Computed values

formula  space group  system  functional  remark  ¹⁷O A-tensor eigenvalue of smallest magnitude [MHz]  intermediate-magnitude principal value of the ¹⁷O hyperfine tensor [MHz]  largest-magnitude principal value of the ¹⁷O hyperfine tensor [MHz]  core spin-polarisation contribution to A_iso(¹⁷O) [MHz]
MgO  Fm-3m  Ti on Mg's site next to a vacancy of Mg, charge -1, spin 1/2, about Cs symmetry, nucleus: O with 1 Ti at 2.10 Å and 5 Mg at 2.11 to 2.12 Å, 2.1 Å from the atom with the most spin, mean of 2 alike  HSE06  -  4.25  4.64  -6.98  1.77
sapphire (Al₂O₃)  -  Mg on the Al site paired with C on the O site (MgAl–CO), charge 0, spin 1/2, about C1 symmetry, nucleus: O with 4 Al at 1.83 to 1.98 Å, 2.5 Å from the atom with the most spin  HSE06  -  -13.8  -13.9  -43.1  7.62
tetragonal rutile SnO₂  -  Os on the Sn site (OsSn), charge +3, spin 1/2, about D2h symmetry, nucleus: O with 1 Os at 1.89 Å and 2 Sn at 2.18 to 2.23 Å, 1.89 Å from the atom with the most spin, mean of 4 alike  HSE06  -  4.34  6.98  -23.5  5.19
sinoite (Si₂N₂O)  -  F on the O site paired with B on the Si site (FO–BSi), charge -1, spin 1/2, about C1 symmetry, nucleus: O with 2 Si at 1.61 to 1.63 Å, 4.08 Å from the atom with the most spin  HSE06  this charge is never the stable one  -11.2  -11.3  -13.2  0.20
quartz (SiO₂)  P3₂21, trigonal  Sn on the Si site paired with S on the O site (SnSi–SO), charge +1, spin 1/2, about C1 symmetry, nucleus: O with 2 Si at 1.58 to 1.63 Å, 3.01 Å from the atom with the most spin  HSE06  -  2.82  2.94  -12.5  4.07
HfZrO₄  Pc, monoclinic  Ti on the Hf site paired with Sr on the Hf site (TiHf–SrHf), polar orthorhombic phase, Hf and Zr in alternate (001) planes, charge -1, spin 1/2, about C1 symmetry, nucleus: O with 1 O at 2.07 Å, 1 Hf at 2.08 Å, 1 Zr at 2.10 Å and 1 Sr at 2.33 Å, with the most spin  HSE06  this charge is never the stable one  38.6  39.7  -248  82.1
β-Ga₂O₃  C2/m, monoclinic  S on the O site paired with Fe on the Ga site (SO–FeGa), charge +2, spin 5/2, on the O site with 3 Ga at a mean 1.91 Å and the Ga site with 6 O at a mean 2.00 Å, about C1 symmetry, nucleus: O with 2 Ga at 1.84 to 1.96 Å and 1 Fe at 1.94 Å, 1.94 Å from the atom with the most spin  HSE06  -  -9.96  -13.0  -18.9  3.85
hexagonal La₂O₃  P-3m1, trigonal  Co on the La site (CoLa), charge 0, spin 2, about Cs symmetry, nucleus: O with 1 Co at 1.95 Å and 3 La at 2.48 to 2.53 Å, 1.95 Å from the atom with the most spin  HSE06  -  -4.90  -11.5  -17.1  4.98
monoclinic HfO₂  -  Mg on the Hf site paired with C on the O site (MgHf–CO), charge +1, spin 1/2, on the O site with 3 Hf at a mean 2.08 Å, about C1 symmetry, nucleus: O with 1 C at 1.43 Å, 2 Hf at 2.19 to 2.21 Å and 1 Mg at 2.46 Å, 1.43 Å from the atom with the most spin  HSE06  -  4.25  4.97  -47.1  13.1
cubic Y₂O₃  -  O vacancy paired with Hf on the Y site (VO–HfY), charge 0, spin 1/2, on the Y site with 6 O at a mean 2.28 Å, about C1 symmetry, nucleus: O with 4 Y at 2.23 to 2.31 Å, 2.31 Å from the atom with the most spin  HSE06  -  -8.61  -9.30  -18.4  1.81
monoclinic ZrO2  P21/c  C on O's site next to Si on Zr's site, charge +1, spin 1/2, on the O site with 4 Zr at a mean 2.21 Å, about C1 symmetry, nucleus: O with 3 Zr at 2.07 to 2.14 Å, 2.74 Å from the atom with the most spin  HSE06  this charge is never the stable one  -10.6  -10.8  -20.9  2.38
c-In₂O₃  -  Co on the In site (CoIn), charge -1, spin 3/2, on the In site with 6 O at a mean 2.19 Å, about C2 symmetry, nucleus: O with 3 In at 2.11 to 2.16 Å and 1 Co at 2.24 Å, 2.24 Å from the atom with the most spin, mean of 2 alike  HSE06  -  -5.95  -5.95  -13.2  1.35
hafnon (HfSiO₄)  -  Si-on-Hf antisite paired with a Si-on-Hf antisite (SiHf–SiHf), charge -1, spin 1/2, about C1 symmetry, nucleus: O with 2 Si at 1.68 to 1.79 Å and 1 Hf at 2.27 Å, 1.79 Å from the atom with the most spin  HSE06  this charge is never the stable one  -24.8  -25.0  -50.8  6.36
tetragonal ZrSiO₄  I4₁/amd, tetragonal  Si vacancy paired with an O vacancy (VSi–VO), charge -1, spin 1/2, about C1 symmetry, nucleus: O with 2 Zr at 1.92 to 2.00 Å, 2.6 Å from the atom with the most spin  HSE06  this charge is never the stable one  -5.34  -5.77  -16.6  2.64
rutile GeO₂  P4₂/mnm, tetragonal  Si on the Ge site paired with Ga on the Ge site (SiGe–GaGe), charge +1, spin 1, about Cs symmetry, nucleus: O with 1 Si at 1.83 Å and 2 Ge at 1.92 Å, 4.86 Å from the atom with the most spin, mean of 2 alike  HSE06  -  -0.09  0.16  -15.6  4.29
rutile TiO₂  -  Ni on the Ti site (NiTi), charge +1, spin 1/2, about C1 symmetry, nucleus: O with 1 Ni at 1.85 Å and 2 Ti at 2.19 to 2.24 Å, with the most spin  HSE06  this charge is never the stable one; the ground state is unsure  66.8  85.1  -319  120
antiferrodistortive SrTiO₃  -  Tc on the Ti site (TcTi), charge +1, spin 1, about C1 symmetry, nucleus: O with 1 Tc at 1.94 Å, 1 Ti at 2.02 Å and 2 Sr at 2.69 to 2.74 Å, 1.94 Å from the atom with the most spin  HSE06  some of the distortion may be the host's own  3.65  6.39  -12.2  2.88
B4 ZnO  -  Rh on the Zn site (RhZn), charge +2, spin 1/2, about Cs symmetry, nucleus: O with 1 Rh at 1.89 Å and 3 Zn at 2.06 to 2.11 Å, 1.89 Å from the atom with the most spin  HSE06  -  3.30  10.8  -38.9  10.2